Simulation summary

crystal, space group, system, method, work function [eV]
SrHg3(0001) surface, P63/mmc, film 10.2 angstroms in thickness, v2-sregTM, 3.63
ZrTi3Nb3, -, "(001) surface slab, about 15 Å thick, orientation given in the ordered crystal's axes, with scandium in place of the outermost zirconium", r²SCAN, 3.19
Sc2ZrGa2, -, "(101) surface slab, about 12 Å thick, orientation given in the ordered crystal's axes, with tin in place of the outermost gallium", r²SCAN, 3.44
Pt2Ni5, I4/mmm, "(101) surface, 7.9 Å film", r²SCAN, 4.62
Mg2YAs2, -, "(11-20) film, about 11 Å thick (on the ordered crystal's own axes)", r²SCAN, 3.35
Y3Au2Ge4(010) surface, C2/m, film 4.4 angstroms in thickness, LDA, 4.19
TaNi4P2, P42/mnm, "(001) surface, 8.7 Å film", HSE, 4.76
TiNiAl2(001) surface, Cmcm, film 6.2 angstroms in thickness, GGA-PBEsol, 3.98
Mg8Pd2Sn3(100) surface, Cmmm, film 4.3 angstroms in thickness, GGA-PBEsol, 3.62
Zr2ZnIn(110) surface, P4/mmm, film 6.4 angstroms in thickness, GGA-PBEsol, 3.76
ZrTi3C2S2, P3m1, "(11-20) surface, 8.1 Å film", GGA-PBEsol, 3.62
Ti3Ga, -, "(111) film, about 9 Å thick, with Au for the outermost Ga", vdW-DF-cx, 3.93
Mg3Pd3Ga2, Cmcm, "(001) surface, 13.1 Å film", r²SCAN, 4.34
scandium monogermanide, -, "(001) surface slab, ~10 Å thick", r²SCAN, 2.79
Co2PtNi4(100) surface, Imm2, film 3.8 angstroms in thickness, WC, 4.40
Ti2MoAl3(100) surface, Cmmm, film 8.1 angstroms in thickness, r2SCAN+SOC, 4.19